diamond cubic Si, C_Si-Fe_i associate, net spin 3 μB at charge +1 and 2 μB at charge 0, in a metastable form at charge 0
functional: r²SCAN
remark: the pair isn't bound at some charges; such values missed their lab check
emission linewidth at 0 K for electron capture by the +1 charge state: 0.09 eV
photoluminescence linewidth at 0 K for recombination of a valence-band hole with the defect in charge state 0: 0.13 eV

freestanding (011)-oriented monoclinic Hf0.5Zr0.5O2 (P21/c) thin film with a thickness of 8 cation layers, Hf and Zr in alternate planes, with 1 × (O added as a peroxide) on each face per 38 Å² cell
functional: r2SCAN+rVV10
remark: not checked against measurements
mean bond length of peroxide O bound to 3 cations (at the face with the higher vacuum level): 2.31 Å
mean Bader charge of peroxide O bound to 3 cations (at the face with the higher vacuum level): -0.76 e

initially clean GaAs(110) after adsorption of 26.6 O atoms per nm², reaction H2O(g) → O(surface) + H2(g), 1.35 nm² cell
functional: (RPA+rSE)@PBEsol//r2SCAN+rVV10
remark: r2SCAN+rVV10 missed its lab check on metals; a rebuilt layer, which a real surface needn't reach
average reaction energy from zero to this coverage: -0.28 eV

the gas-phase dissociative ionization e⁻ + nacnac → CH3NC(CH3)CHC(CH3)NCH2 + H⁺ + 2 e⁻, parent molecule: the neutral radical of the N,N'-dimethyl-2,4-pentanediiminato ligand
functional: CCSD(T)//ωB97X-D3(BJ)
remark: not checked against measurements
reaction threshold energy from thermochemistry at 0 K: 15.58 eV